The etch step (*Ge)2(*GeF)SiF + HF(g) → (*Ge)(*GeF)SiF2 + *GeH (HF breaking the Si-Ge back bond; Ge in place of three of the site's Si neighbours) on F-terminated Si(100)-(2×1) (one F per dimer atom) (periodic slab with a lateral area of 1.18 nm²) was studied in transition-state theory on HSE06-D3(BJ)//r2SCAN+rVV10 with a ωB97M-V cluster correction (remark: r2SCAN+rVV10 missed its lab check on barriers), where its log10 of the reaction rate per free site in s⁻¹ from the gas phase at 1 Torr and 25 °C equals -18.0, its log10 of the reaction rate per free site in s⁻¹ from the gas phase at 1 Torr and 250 °C equals -9.1, its log10 of the reaction rate per free site in s⁻¹ from the gas phase at 1 Torr and 600 °C equals -4.2, its log10 of the rate constant in s⁻¹ for reaction from the adsorbed state at 25 °C equals -14.0, its log10 of the rate constant in s⁻¹ for reaction from the adsorbed state at 250 °C equals -2.9 and its log10 of the rate constant in s⁻¹ for reaction from the adsorbed state at 600 °C equals 2.9.
The etch step (*O)3SiF + CF3(g) → (*O)2SiF• + *OCF3 (CF3• breaking the Si-O back bond, from the O side) on α-cristobalite SiO<sub>2</sub>(101) with 4.9 F atoms per nm² (lateral cell area of 1.63 nm²) was studied in transition-state theory on RPBE//r2SCAN+rVV10 (remark: r2SCAN+rVV10 missed its lab check on barriers; semilocal DFT tends to lower or remove radicals' barriers), where its log10 of the reaction rate per free site (s⁻¹) from the gas at 1 Torr and 25 °C equals -60.6, its log10 of the reaction rate per free site (s⁻¹) from the gas at 1 Torr and 250 °C equals -34.1 and its log10 of the reaction rate per free site (s⁻¹) from the gas at 1 Torr and 600 °C equals -19.7.
The reaction SiH2Cl2(g) → SiH2Cl* + Cl* (dissociative adsorption) at the two atoms of one dimer (bare Ge and bare Ge) on otherwise H-saturated Si(001)(2×1) (2.36 nm² slab cell) was studied in transition-state theory on RPBE//r2SCAN+rVV10 (remark: r2SCAN+rVV10 missed its lab check on barriers), where its log10 of the reaction rate per free site in s⁻¹ from the gas at 1 Torr and 400 °C equals -3.2, its log10 of the reaction rate per free site in s⁻¹ from the gas at 1 Torr and 600 °C equals -2.1, its log10 of the reaction rate per free site in s⁻¹ from the gas at 1 Torr and 800 °C equals -1.4 and its log10 of the reaction rate per free site in s⁻¹ from the gas at 1 Torr and 1000 °C equals -0.9.